Simulation summary

Crystal; Space group; Theory; Result
K2CaGeCl6; Fm-3m, no. 225; r2SCAN+rVV10; formation enthalpy -1.99 eV atom⁻¹
AlGe2Se; P-3m1, no. 164; DFT-HSE06; calculated electronic band gap 0.95 eV
LiSc3Zn8; Pmmm, no. 47; r2SCAN+rVV10; "max. eigenvalue of the ω_p tensor 5.49 eV; plasma frequency anisotropy (ω_p,max − ω_p,min) 2.99 eV"
TmHg; Pm-3m, no. 221; PBEsol, Reuss's bound at 300 K; PBEsol-calculated K_Reuss at 300 K 76 GPa